With r2SCAN-D4/SMD//B3LYP-D4, we obtain for NH3-promoted aqueous hydrolysis of the Si–H bond in a Si(SiH3)3-H cluster representing silicon (3 further explicit waters, etchant at 1 mol/L, associative path) (remark: this method missed its lab check) a ΔG of the reactant complex vs. separated reactants (25 °C) of 29.1 kJ/mol, a G_rel of the Si–O bond-forming, H-transfer transition state TS1 (25 °C, zero at separated reactants) of 75.9 kJ/mol, a ΔG(separated reactants → intermediate adduct) at 25 °C of 65.6 kJ/mol, a G(TS2) − G(separated reactants) for Si–H cleavage with 2 H transfers at 25 °C of 88.4 kJ/mol and a Gibbs free energy of the product complex relative to the separated reactants at 25 °C of -29.7 kJ/mol.
Calculations on an O atom (bonded to 1 In, 1 Ga and 2 Zn at 1.85 to 2.36 Å) in non-crystalline InGaZnO4 (defect-free, quenched sample 4) with HSE06 on r2SCAN geometries (remark: such values missed their lab check; a learned potential made the glass) yield an oxygen-17 quadrupolar coupling C_Q of -3.32 MHz.
Calculations on CH3C(CH2)CH3* dissociation to CH3C(CH)CH3* + H* at the (111) surface of copper with RPBE//rev-vdW-DF2 yield a transition-state energy referenced to the vapour-phase reactant of 2.03 eV.
Calculations on an O atom (bonded to 1 In and 3 Zn at 1.97 to 2.11 Å) in amorphous indium zinc oxide with an atomic In:Zn ratio of 1:5 (defect-free, quenched sample 2) with r2SCAN meta-GGA (remark: such values missed their lab check; a learned potential made the glass) yield an oxygen-17 quadrupolar coupling C_Q of 2.01 MHz and a η (EFG) of 0.19.
With ωB97M(2) with measured sublimation enthalpies, we obtain for the reaction 4/3 RuOF4(g) + 4/3 SiH4(g) → Ru(s) + 1/3 RuO4(g) + 4/3 SiF4(g) + 8/3 H2(g) (remark: the same calculation in ωB97M-V missed its lab check) an enthalpy of reaction at 298 K of -12.27 eV.
Calculations on a Ni_Ga center in gallium nitride (GaN) (net spin 3 μB at charge 0 and 2 μB at charge -1) with r2SCAN meta-GGA (remark: such values missed their lab check) yield a Franck–Condon relaxation energy in charge state 0 after a vertical transition from charge state -1 of 0.45 eV, a HR factor, q = 0, starting at the q = -1 geometry of 7.9, an effective phonon energy at charge 0, 0/-1 configuration coordinate of 48 meV, a Franck–Condon relaxation energy in charge state -1 after a vertical transition from charge state 0 of 0.46 eV, a HR factor, q = -1, starting at the q = 0 geometry of 8.2 and an effective phonon energy at charge -1, 0/-1 configuration coordinate of 48 meV.
With HSE06 on r2SCAN geometries (VASP), we obtain for B replacing Ga at the coherent twin interface with (111) twin plane in cubic gallium arsenide (GaAs) (space group F-43m) (a rotation twin, charge 0, relative to its site in the bulk) (remark: not checked against measurements) a site energy E_site in hexagonal (ABA) stacking at a distance of 1.2 Å from the central plane of the fault in the anion-face direction of 0.043 eV and a segregation energy in a cubic-stacked layer 2.0 Å from the fault centre towards the cation face of -0.011 eV.
With PBE0-D3(BJ)//ωB97X-D3(BJ), we obtain for the ZnI⁻ + H dissociation channel of electron attachment to an isolated ZnHI molecule (remark: not checked against measurements) a thermochemical threshold Eth(0 K) of 0.86 eV.
Calculations on the etch step (*N)2(*NH)SiF + H2O(g) → (*N)(*NH)SiF(OH) + *NH (H2O breaking the Si-N back bond (to *N)) on β-Si3N4(0001) with OH and NH coverages of 6.0 and 6.0 nm⁻² (1.50 nm² cell) with HSE06-D3(BJ)//r2SCAN+rVV10 with a ωB97M-V cluster correction (remark: r2SCAN+rVV10 missed its lab check on barriers; a higher saddle may lie on the way; the saddle covers only a later part of the step; the saddle may be that of another motion; the surface is metastable, as it has a lower form) yield an activation energy from the adsorbed state of 1.85 eV and an energy of the transition state with respect to the infinitely separated reactants of 1.32 eV.
Calculations on the etch step (*Ge)2(*GeH)Si(OH) + HF(g) + H2O(g) → (*Ge)2(*GeH)SiF + H2O(g) + H2O(g) (HF replacing OH, with H2O as the proton's relay) on dimer-reconstructed (100) face of Si0.5Ge0.5 with OH bound to each dimer's silicon atom and H to its germanium partner, alternating sides along the row (at the Si that starts bonded to O at 1.66, Ge at 2.39, Ge at 2.39 and Ge at 2.46 Å, whose 1.66 Å bond breaks, 1.22 nm² cell) with HSE06-D3(BJ)//r2SCAN+rVV10 with a ωB97M-V cluster correction (remark: not checked against measurements; one random arrangement of the alloy) yield a simultaneous adsorption energy of both reactant molecules (below zero when bound) of -1.15 eV, a ΔE (separated reactants → separated products) of -0.36 eV, a final-state energy relative to the separated reactants (products still adsorbed) of -1.16 eV and a combined desorption energy of the two volatile products of 0.80 eV.
Calculations on an unsupported 8-cation-layer ZrO2 (112) slab cleaved from the tetragonal P42/nmc phase (indexed on a 3.6 × 3.6 × 5.2 Å cell, bare) with one-shot HSE06 on r2SCAN+rVV10 orbitals and geometries (remark: not checked against measurements; it may have no barrier to the lower form; only metastable) yield a γ_surf (mean of both faces) of 1.60 J/m2 and a relative energy ΔE referenced to monoclinic P21/c bulk of 559.9 meV per cation.
With r2SCAN on PBEsol geometries, we obtain for silicon atoms randomly occupying cobalt lattice sites in hexagonal cobalt (Co) (space group P63/mmc) (6.2 per 100 lattice sites, begun with parallel moments) (remark: this functional tends to overestimate metals' moments) a g(EF), electronic density of states per atom at the Fermi level of 0.76 states/(eV atom).
With r2SCAN meta-GGA, we obtain for a Ga atom (neighbours O at 1.85, 1.85, 1.88 and 1.89 Å; nearest metal Ga at 2.97 Å; 5.01 Å from the defect) at an O vacancy holding one H (charge 0; as H on metal; the missing O was bonded to 3 Ga; nearest metals Ga at 1.7 Å, Ga at 1.9 Å, Ga at 2.5 Å, Ga at 3.3 Å and Ga at 3.3 Å) in non-crystalline Ga2O3 (remark: not checked against measurements; a learned potential made the glass; this method's Ga and In couplings were 30 to 70% too small in two measured radicals; the isotropic part lacks core polarization; this form is never the stable one in HSE06) a ⁶⁹Ga Fermi-contact hyperfine constant of 122 MHz, a principal ⁶⁹Ga hyperfine coupling constant of smallest magnitude of 118 MHz, an intermediate-magnitude principal value of the ⁶⁹Ga hyperfine tensor of 119 MHz and a principal ⁶⁹Ga hyperfine coupling constant of largest magnitude of 129 MHz.
With transition-state theory on r2SCAN+rVV10, we obtain for the reaction Si-H* + Hf(NMe2)4 → Si-NMe2* + HfH(NMe2)3 (Hf(NMe2)4 = tetrakis(dimethylamido)hafnium) on hydrogen-terminated 4H-SiC(0001) surface with one H bonded to each topmost Si (0.98 nm² cell, gas at 10 Pa) (remark: this method missed its lab check on sticking probabilities; on the hexagonally stacked one of this polytype's two terraces; with estimated vibrations) a log10 of net reaction events per site per second at 150 °C, disregarding competing reactions of -23.0, a log10 of net reaction events per site per second at 250 °C, disregarding competing reactions of -19.6, a log10 of net reaction events per site per second at 350 °C, disregarding competing reactions of -17.3 and a log10 of net reaction events per site per second at 450 °C, disregarding competing reactions of -15.6.
With r2SCAN-D4//ωB97X-D3(BJ), we obtain for the gas-phase ion-pair formation e⁻ + Ta(SH)5 → Ta(SH)4⁺ + SH⁻ + e⁻ (remark: not checked against measurements) a thermochemical threshold Eth(0 K) of 7.10 eV.
With CCSD(T)//ωB97X-D3(BJ), we obtain for the gas-phase dissociative ionization e⁻ + InMeEt → InMe⁺ + C2H5 + 2 e⁻ (remark: not checked against measurements) a thermochemical threshold Eth(0 K) of 8.26 eV.
Calculations on randomly placed Si atoms on V sites in VSi2 (space group P6222) (12.2 per 100 lattice sites, or 37% of the V sites) with r2SCAN on PBEsol geometries (remark: the lattice partly rebuilt itself on relaxing; not fully relaxed) yield an approx. V share of PDOS(EF) of 73 % and an approx. Si share of PDOS(EF) of 27 %.
With r2SCAN meta-GGA, we obtain for interstitial O near the interface of SiO2 on Si3N4 (5.5 Å into the amorphous SiO2 from interface 1, bonded to 2 Si at charge 0, bonded to 2 Si at charge -2) (remark: one site in one model; the defect moves or rebonds away from this site; not converged with the cell's size; its depth differs with its charge; the same calculation in HSE06 missed its lab check) a Fermi level above the amorphous Si3N4 VBM at which charge states 0 and -2 have equal formation energy of 0.92 eV.
With rev-vdW-DF2, we obtain for Si2 adsorbed on the Si-terminated NbSi2(10-12) surface a sum of net atomic Bader charges over the adsorbate of -0.19 e, a ΔΦ upon adsorption (1 adsorbate per 1.53 nm²) of -0.05 eV and a highest harmonic wavenumber of the adsorbate of 449 cm^-1.
With HSE06 on r2SCAN geometries, we obtain for a Ga atom (bonded to 4 O; 3.78 Å from the defect) at interstitial H (charge +1; as a hydroxyl; nearest metals Zn at 2.3 Å, In at 2.6 Å, In at 2.7 Å, In at 2.7 Å and Zn at 3.0 Å) in In-Ga-Zn oxide (amorphous, 5:1:3 metal atomic ratio) (remark: such values missed their lab check; a learned potential made the glass) a nuclear quadrupole coupling constant C_Q of ⁷¹Ga of 13.2 MHz.
With r2SCAN meta-GGA, we obtain for V_O near the a-Al2O3/a-InGaZn4O7 interface (0.1 Å into the amorphous Al2O3 from interface 1, total charge +2, reaction: H in the O vacancy + H on a nearby anion → the vacancy + H2) (remark: one path at one site in one model; an end point may not be fully relaxed; the path dips below its start; not checked against measurements) a reaction energy (negative = exothermic) of 0.20 eV.
Calculations on an O vacancy close to the interface between Al2O3 and 4H-SiC(0001) (3.4 Å into the amorphous Al2O3 from interface 1, the Si face, (0001), of 4H-SiC against Al2O3, at a site bonded to 3 Al) with HSE06 hybrid DFT (remark: one site in one model; a metastable level; includes a wider rearrangement of the stack; not converged with the cell's size; this method missed its lab check) yield a Fermi level above the 4H-SiC VBM at which charge states +1 and 0 have equal formation energy of 1.10 eV, an EC − E(+1/0) for 4H-SiC of 2.04 eV, a Fermi level above the amorphous Al2O3 VBM at which charge states +1 and 0 have equal formation energy of 3.02 eV and a separation between the amorphous Al2O3 conduction-band edge and the +1/0 trap level, EC − Et of 2.42 eV.
Calculations on Mo(CO)6 adsorbed on a full inhibitor layer of ethanethiol (bound by EtSH + OH* → C2H5S* + H2O; 4.5 per nm²), less one molecule per cell, on amorphous Al2O3 film surface with an areal OH density of 7.2/nm² (1.11 nm² cell, gas at 10 Pa) with transition-state theory on rev-vdW-DF2//r2SCAN+rVV10 (remark: not checked against measurements; one patch of a glass that a learned potential made; the slab has a lower form; with estimated vibrations) yield a log10 of the fractional coverage of physisorbed or chemisorbed intact molecules in equilibrium with the gas at 250 °C, not counting reactions of -7.9.
With r2SCAN+rVV10, we obtain for the reaction Ta-O + HF → Ta-F + H-O of one molecule with one Ta-O bond in glassy Ta2O5 (at one 1.89 Å bond picked for a low product, with the attacked Ta bonded to 6 O, and the leaving O to 2 Ta at an angle of 151° to the bond) (remark: a learned potential made the glass; other bonds change too; the molecule splits at another bond first; the attacked bond doesn't fully break) a zero-point energy correction to the reaction energy (relative to the free gas and the empty glass) of 0.11 eV.
With ωB97M-V//ωB97X-D3(BJ), we obtain for the gas-phase protolysis MoF6 + CH3OH → Mo(CH3O)F5 + HF an Eckart tunneling correction factor for the highest transition state at 100 °C of 1.1, an Eckart tunneling correction factor for the highest transition state at 200 °C of 1.1, an Eckart tunneling correction factor for the highest transition state at 300 °C of 1.1 and an Eckart tunneling correction factor for the highest transition state at 400 °C of 1.
Calculations on an N atom (in C6H18HfN3; bonded to 2 C and Hf; one of 2 alike) of the adsorbed product of the step O-H* + Hf(NMe2)4 → O-Hf(NMe2)3* + HNMe2 on hydroxylated monoclinic HfO2(001) surface (7.6 bridging OH/nm²) (coverage 0.95 per nm²) with r2SCAN ΔSCF on r2SCAN+rVV10 geometries (remark: its lab check passed, but had no case like this; the product may have lower forms) yield an EB(N 1s) (adsorbate-free surface E_vac = 0, calibrated to one experimental line) of 402.43 eV.
With r2SCAN + a Boltzmann size-effect model, we obtain for orthorhombic scandium monogermanide (ScGe) (space group Cmcm) ((110) top surface, current along [001], single crystal with fully diffuse surfaces) (remark: not checked against measurements; its bulk resistivity comes from a calculation that missed its lab check) an electrical resistivity as a 5 nm thin film at 295 K of 15.1 μΩ·cm, an electrical resistivity as a 10 nm thin film at 295 K of 13.0 μΩ·cm and an electrical resistivity as a 20 nm thin film at 295 K of 11.9 μΩ·cm.
Calculations on the reaction SiH4(g) → SiH3* + H* (dissociative adsorption) at neighbouring atoms of two dimers in one row (bare Si and bare Si) on clean (001) surface of silicon with 2×1 periodicity (2.36 nm² cell) with transition-state theory on rev-vdW-DF2//r2SCAN+rVV10 (remark: r2SCAN+rVV10 missed its lab check on barriers; a state with two lone dangling bonds may have a lower, spin-polarized form) yield a lg(r/s⁻¹) per free surface site, gas → TS, 1 Torr, 400 °C of 2.6, a lg(r/s⁻¹) per free surface site, gas → TS, 1 Torr, 600 °C of 2.7, a lg(r/s⁻¹) per free surface site, gas → TS, 1 Torr, 800 °C of 2.9, a lg(r/s⁻¹) per free surface site, gas → TS, 1 Torr, 1000 °C of 3.0, a common logarithm of the rate constant in s⁻¹ for the adsorbed reactant to cross the barrier at 400 °C of 9.7 and a common logarithm of the rate constant in s⁻¹ for the adsorbed reactant to cross the barrier at 600 °C of 10.3.
With detailed balance with unit sticking on RPBE//rev-vdW-DF2, we obtain for NHNH adsorbed on Rh(111) (remark: the same calculation in rev-vdW-DF2 missed its lab check on binding energies) a log10 k_des (s⁻¹) at 200 °C of 6.2, a log10 k_des (s⁻¹) at 300 °C of 8.1 and a log10 k_des (s⁻¹) at 400 °C of 9.3.
Calculations on wurtzite AlN with 25% Sc on the cation sublattice, the Sc atoms filling neighboring basal planes in turn (stress-free, Al36Sc12N48 cell, uniform polarization reversal through the layered hexagonal structure) with r2SCAN+rVV10 (remark: this method missed its lab check; real films switch at far lower fields) yield an Ec,int from the path's maximum slope, forward direction of 24.1 MV/cm and an intrinsic Ec from the steepest slope of the path (backward) of 24.1 MV/cm.
With r2SCAN+rVV10, we obtain for monolayer MoS2 + 1.4 F/nm² adsorbed (1.40 nm² cell) (remark: from a provisional projection) a ⟨ICOHP⟩ of F–S bonds, added F bound to 1 S of -5.49 eV and a ⟨ICOBI⟩(F–S), added F, CN_S = 1 of 0.50.
With HSE06 hybrid DFT, we obtain for wurtzite Al0.83Sc0.17N with Ga on 16.7% of the cation sites (stress-free, one quasi-random Al32Sc8Ga8N48 cell) (remark: not checked against measurements) an a of 3.191 angstrom and a lattice constant c of 5.046 angstrom.